When hexagonal ScZrSnC(11-20) in #186 (8.3-Å-thick slab) is calculated with GAM, the calculated energy band gap is 0.00 eV.
We ran rev-vdW-DF2 on the (10-10) surface of Hf5MoN6 in P-62m (13.8 Å film) and found that its calculated energy band gap is 0.00 eV.
When the (100) surface of Zr5Ni2 in C2/c (7.6 Å film) is calculated with hybrid DFT (HSE06), the calculated energy band gap is 0.00 eV.
We ran DFT (LDA) on a sheet of InClBr2 in P1 (2 layers) and found that its calculated energy band gap is 2.86 eV.
We ran HSE06+D3 on a 2D sheet of monoclinic Sn<sub>2</sub>GeS<sub>2</sub>Se<sub>4</sub> in #12 (2-layer-thick film) (remark: doubtful: differences from other cells or methods may come from unequal k-meshes, smearings or other settings) and found that its calculated energy band gap is 1.23 eV.
We ran PBEsol+DMFT on tetragonal Sc<sub>5</sub>FeZn<sub>4</sub>(110) in #123 (4.6-Å-thick slab) and found that its calculated energy band gap is 0.00 eV.
When monoclinic CsSnFBr<sub>2</sub>(010) in #11 (10.9-Å-thick slab) is calculated with hybrid DFT (HSE06), the calculated energy band gap is 3.14 eV.
When monoclinic Ir<sub>7</sub>Rh<sub>3</sub>(010) in #12 (3.8-Å-thick slab) is calculated with r2SCAN+SOC, the calculated energy band gap is 0.00 eV.
When monoclinic Ta<sub>2</sub>W<sub>3</sub>Si<sub>10</sub>(100) in #12 (12.5-Å-thick slab) is calculated with hybrid DFT (HSE06), the calculated energy band gap is 0.00 eV.
When the (11-20) surface of La2LuScO6 in P3m1 (5.6 Å film) is calculated with hybrid DFT (HSE06), the calculated energy band gap is 3.71 eV.
When trigonal Ba<sub>3</sub>SrTa<sub>2</sub>O<sub>9</sub> in #164 is calculated with HSE06@PBE, the calculated energy band gap is 5.27 eV.
When epsilon-dititanium nitride(101) in #136 (5.1-Å-thick slab) is calculated with hybrid DFT (HSE06), the calculated energy band gap is 0.00 eV.
When trigonal Pt<sub>2</sub>ZnGe<sub>2</sub>(0001) in #164 (10.3-Å-thick slab) is calculated with HISS, the calculated energy band gap is 0.00 eV.
When Pd4Cd4Bi in C2/m is calculated with HISS, the calculated energy band gap is 0.00 eV.
When orthorhombic AgCu<sub>9</sub>(100) in #65 (3.6-Å-thick slab) is calculated with DFT (PBEsol), the calculated energy band gap is 0.00 eV.
When monoclinic Ba<sub>3</sub>Ag<sub>4</sub>Sn<sub>2</sub>(010) in #12 (9.6-Å-thick slab) is calculated with hybrid DFT (HSE06), the calculated energy band gap is 0.00 eV.